According to r²SCAN, Tb2GeH3 [Cmcm] has an enthalpy of formation of -0.81 eV per atom.